Calculated properties

* non-crystalline SiO2 with 4.1 surface OH groups per square nanometer, reaction O-[C3H9Si]* + HfCp(OMe)3 → O-Hf(C5H5)(OMe)2* + [C3H9Si]OMe (HfCp(OMe)3 = (cyclopentadienyl)trimethoxohafnium) at a full inhibitor layer of (dimethylamino)trimethylsilane (bound by SiMe3(NMe2) + H* → SiC3H9* + C2H7N; 2.8 per nm²), less one molecule per cell,, 1.45 nm² cell, gas at 10 Pa: transition-state theory on r2SCAN+rVV10 (remark: not checked against measurements; an unconfirmed saddle; one patch of a glass that a learned potential made; the separated products may be too high; the slab has a lower form; with estimated vibrations) log10 of the net rate per site in s⁻¹ at 150 °C, for this reaction in the absence of competing ones -16.8, log10 of the net rate per site in s⁻¹ at 250 °C, for this reaction in the absence of competing ones -14.6, log10 of the net rate per site in s⁻¹ at 350 °C, for this reaction in the absence of competing ones -13.1
* individual W adatom on the (2×1) reconstruction of Si(100) with all dimer atoms singly Cl-terminated: DFT (PBEsol) (remark: the same calculation in r2SCAN+rVV10 missed its lab check on metal adatoms; the adatom is metastable, as it's lower once it enters or rearranges the surface; it lies within the top layers, so is no ordinary adatom) E_ads (vs. isolated atom, negative = bound) -5.030 eV